* (01-12) GaF3 with one additional GaF3 unit, reaction GaCl2* + F* → GaFCl2(g) at the added Ga atom (originally bonded to 6 F), 2.01 nm² surface cell: rev-vdW-DF2//r²SCAN+rVV10 (remark: not checked against measurements) E_des(etch product) 1.94 eV
* orthorhombic HfGa [Pbcm], r²SCAN geometry, cell setting with c < b < a: HSE06 + Boltzmann transport with a constant mean free path (remark: the same calculation in r2SCAN missed its lab check; so anisotropic that a polycrystal's value can lie far from the mean) ordinary low-field Hall coefficient RH for B ∥ a at 295 K (negative for electrons) -4.62 ×10⁻¹⁰ m³/C, low-field ordinary Hall constant at 295 K for a field applied along the b direction (positive if hole-like) 4.73 ×10⁻¹⁰ m³/C, normal Hall coefficient at 295 K in a weak magnetic field parallel to c (negative for n-type conduction) -11.0 ×10⁻¹⁰ m³/C, ordinary RH at 295 K (low-field limit, directional average, negative if electron-like) -3.62 ×10⁻¹⁰ m³/C
* reaction AlH(iPr-amd)* → Al(iPr-amd)* + H* on Al-terminated θ-CuAl2(001), iPr-amd: N,N'-diisopropylacetamidinate: r²SCAN+rVV10//rev-vdW-DF2 (remark: the same calculation in rev-vdW-DF2 missed its lab check) barrier height from the adsorbed reactant to the transition state 0.59 eV
* bare amorphous InGaZnO4 substrate, surface Zn atom (bonded to 2 O, and to C of the adsorbate; 2.9 Å below the adsorbate-free surface's top heavy atom) beside intact adsorbed hexafluorobutadiene, θ = 0.86 nm⁻²: r²SCAN+rVV10 (remark: one small patch, and a learned potential made the glass; a bond of the surface opens) smallest bonded Zn–O distance 1.88 angstrom, maximum Zn–O bond length 1.94 angstrom, Zn–C(ads) bond length 1.99 angstrom
* product complex of the gas-phase ligand exchange Ir(MeCp)(cod) + Al(CH3)3 → Ir(CH3)(cod) + Al(MeCp)(CH3)2, singlet; cod: 1,5-cyclooctadiene: ωB97M-V//ωB97X-D3(BJ) (remark: not checked against measurements) enthalpy relative to the separated reactants at 298 K 18.3 kJ mol⁻¹
* a shorted capacitor of polar (Pca21) HfO2 (001) between RhAl(110) electrodes, 8 cation planes thick, CsCl-type RhAl strained to fit the film, abrupt single-domain model, polarization counted from cubic fluorite: TASK on r²SCAN+rVV10 geometries (remark: the same calculation in HSE06 missed its lab check) n-type Schottky barrier with polarisation pointing away from the interface 2.52 eV, electron Schottky barrier height with polarization pointing toward the interface 2.95 eV, p-type Schottky barrier with polarisation pointing away from the interface 3.36 eV, depth of the valence-band maximum below the electrode Fermi level (P toward the interface) 2.92 eV
* [Sc(C2H5O7P2)(OH)(H2O)3]⁻ in aqueous solution, distorted octahedral, singlet, ligand bound by 2 phosphoryl O, protonated at alcohol O and phosphoryl O; ligand, in any protonation state: 1-hydroxyethane-1,1-diphosphonate: B3LYP-D4/C-PCM with no outer waters max. harmonic vib. freq. 3844 cm⁻¹
* C [Fd-3m], vacancy of C next to interstitial H, charge -1, C3v symmetry: PBEsol at r²SCAN's lattice length of the defect's H-C bond 1.093 angstrom